Computed values

| crystal | symmetry | case | method | remark | smallest-magnitude principal value of the ²⁵Mg hyperfine tensor [MHz] | ²⁵Mg principal hyperfine coupling constant of intermediate magnitude [MHz] | principal value of A(²⁵Mg) with the greatest magnitude [MHz] |
|---|---|---|---|---|---|---|---|
| MgO | Fm-3m | N on O's site next to N on O's site, charge +1, spin 1/2, about D2h symmetry, nucleus: Mg with 4 O at 1.95 to 2.20 Å and 2 N at 1.97 Å, 1.97 Å from the atom with the most spin, mean of 2 alike | HSE06 | this charge is never the stable one; the isotropic part lacks core polarization | 1.56 | 2.38 | 2.41 |
| 4H-SiC | - | Mg–B complex (Mg_Si–B_Si), 4H polytype, charge +1, spin 1, on the quasi-cubic site of Si and the quasi-cubic site of Si, about C1 symmetry, nucleus: Mg with 4 C at 2.15 to 2.29 Å, part of the defect, 2.15 Å from the atom with the most spin | HSE06 | the isotropic part lacks core polarization | 13.9 | 14.5 | 18.3 |